Calculated properties

| crystal | space group | system | functional | remark | result |
|---|---|---|---|---|---|
| ordered Sn0.2Ge0.8S0.4Te0.6 | Cm | Se on the S site (Se(S)) (3-fold site), 1 out of 6 | DFT-HSE06 | doubtful: the cells may differ in a second way, such as a distortion that only some of them made, so their differences needn't come from the stated change | a-axis length 7.648 angstrom; unit-cell edge length b 4.198 angstrom; lattice parameter c 16.78 angstrom; per-atom volume change ΔV/V0 3.615 % |
| HfS2 | R-3m | 2D slab, layer number N = 1 | optB88-vdW | - | electron affinity (EA) 5.4 eV |
| ScYSb | P4/nmm | (100) surface, 6.4 Å thick film | r2SCAN+SOC | - | work function Φ 3.5 eV |
| Li2BaP2 | Fmmm | - | DFT-r2SCAN | - | Hill-averaged shear modulus GH 41.57 GPa; Hill Young's modulus EH 96.09 GPa; Poisson's ratio from the Hill-averaged bulk and shear moduli 0.156; longitudinal acoustic velocity (polycrystalline average) 5.396 km s⁻¹; polycrystalline shear wave velocity 3.446 km s⁻¹; Debye characteristic temperature from elastic data 413.8 K |
| PbGeI4 | C2/m | - | DD-RSH-CAM | - | computed maximum gap around the Fermi energy 3.014 eV; computed E_gap (HOMO-LUMO) 3.014 eV |
| Zr4Hf4CN | C2/m | - | PET-OMAD-S (machine-learned potential) | - | polycrystalline shear wave velocity 2.245 km s⁻¹; Debye characteristic temperature from elastic data 283.1 K |
| SiSn | I213 | - | DFT-HSE06 | - | computed band gap 0.0 eV |
| ordered Mg0.5Zn0.5La2 | P4/mmm | - | r2SCAN+SOC | - | density of states N(E) averaged over approximately EF ± 0.4 eV 1.151 states/eV per atom |
| ordered HfTaSeTe0.5S2.5 | Cm | - | DFT-r2SCAN | doubtful: it includes the strain energy of another functional's geometry | mixing energy relative to HfTaSeTe3 and HfTaSeS3 in the Pm structure 12.69 meV/atom |
| InLa8Mg2 | C2/m | (110) surface, 10.4 Å thick film | DFT (LDA) | - | density of states N(E) averaged over approximately EF ± 0.2 eV 1.394 states/eV per atom |
| thortveitite-type Y2Si2O7 | - | Sr on the Y site (Sr(Y)), 1 out of 6 | DFT-r2SCAN | - | a-axis length 6.915 angstrom; unit-cell edge length b 9.153 angstrom; lattice parameter c 4.734 angstrom; mean distance between the dopant and its 6 nearest neighbours 2.528 angstrom; per-atom volume change ΔV/V0 2.425 % |
| PtPdTa8 | P-1 | - | PET-MAD-S 1.6 (machine-learned potential) | - | volume 17 Å³ per atom |
| Al4Pt3Sr2Ge | P-4m2 | Zn on the Ge site (Zn(Ge)), 1 out of 4 | DFT-r2SCAN | doubtful | substitutional energy 0.1 eV |
| RhSn2 | - | (101) film, about 11 Å thick, with Ge for the outermost Sn | MS-PBEl | - | work function Φ 4.4 eV |
| CaMg2Hg3O6 | C2/m | - | DFT-HSE06 | - | formation energy per atom -1.6 eV/atom |
| ordered Cd0.2Hg0.8Se0.4Te0.6 | I-4m2 | - | r2SCAN+D4 | doubtful: it includes the strain energy of another functional's geometry | formation energy per atom -0.3 eV/atom |